DFT results

* Ti3Ni2 (space group P4/mmm, tetragonal), (110) surface plane, 6.3 Å thick film: r²SCAN+rVV10 surface energy 2.08 J/m2
* BaP3 (space group C2/m, monoclinic): DFT (r2SCAN) shear modulus (Hill average) 25.59 GPa, Young's modulus (Hill average) 64.74 GPa, Poisson's ratio (Hill average) 0.265, longitudinal speed of sound in a polycrystal 4.570 km/s, transverse speed of sound in a polycrystal 2.584 km/s, elastic Debye temperature 292.9 K
* RhGeO4 (space group Cmmm, orthorhombic), (010) surface plane, 12.6 Å thick film: WC calculated band gap 0.00 eV
* TlCrBF6 (space group P1, triclinic): PBEsol+DMFT largest lasting moment of a d shell in the paramagnet 3.926 μB, largest instantaneous moment of a d shell 3.952 μB
* FeMnPtPd2Ni3 (space group Pm, monoclinic): HISS (remark: doubtful: the cell isn't fully relaxed) calculated band gap 0.00 eV
* MgLaAu2Zn2 (space group P-3m1), (10-10) surface, 3.9 Å film: MACE-MPA-0 (machine-learned potential) surface energy 1.01 J/m2
* Hf3Ni2Zn9 (space group Immm, orthorhombic), (001) surface plane, 10.9 Å thick film: DFT (PBEsol) density of states within about 0.2 eV of the Fermi level 0.613 states/eV per atom
* MnFe2Ge (space group Fm-3m): hybrid DFT (HSE06) (remark: doubtful: it includes the strain energy of another functional's geometry) energy of formation 0.44 eV/atom